Simulation summary

Within r²SCAN-D4//ωB97X-D3(BJ), BCl2(NH3) → BCl2 + NH3 (gas phase) (remark: not checked against measurements) is found to have a bond dissociation energy at 0 K of 1.10 eV.
The reaction Si-H* + MoO2Cl2 → Si-MoO2Cl* + HCl on 4H-SiC(0001) surface with each outermost Si atom capped by a single H (0.98 nm² cell) was studied in HSE06-D3(BJ)//r²SCAN+rVV10 (remark: r2SCAN+rVV10 missed its lab check on barriers; a lower path may exist; on the hexagonally stacked one of this polytype's two terraces), where its E_TS − E_IS, with the adsorbed state as initial state (IS) equals 2.52 eV and its E_TS relative to the separated reactants equals 2.02 eV.
Within HSE06+D3(BJ)//r²SCAN+rVV10, the AlN(10-10)-supported Au_2 cluster (bare support) (lowest form found, unreacted with the surface) (remark: the same calculation in r2SCAN+rVV10 missed its lab check) is found to have an E_b/n relative to isolated adatoms (positive = attractive) of 0.65 eV, an E_detach (one atom to an isolated adatom) of 1.30 eV and an average binding energy per atom of the supported cluster, free-atom reference (positive = bound) of 2.84 eV.
Within transition-state theory on optB88-vdW//r²SCAN+rVV10, the reaction [C4H9S]* + Hf(NMe2)4 → NMe2* + [C4H9S]Hf(NMe2)3* (Hf(NMe2)4 = tetrakis(dimethylamido)hafnium) at a full inhibitor layer of diethyl sulfide (bound by Et2S → C4H9S* + ½ H2; 2.7 per nm²) on bare Cu(111) surface (1.48 nm² cell, gas at 10 Pa) (remark: not checked against measurements; the product can fall back, so it assumes a further step that takes 1 s; with estimated vibrations) is found to have a base-10 logarithm of the per-site net rate in s⁻¹ at 150 °C, assuming no competing reactions of -26.9, a base-10 logarithm of the per-site net rate in s⁻¹ at 250 °C, assuming no competing reactions of -25.3 and a base-10 logarithm of the per-site net rate in s⁻¹ at 350 °C, assuming no competing reactions of -24.2.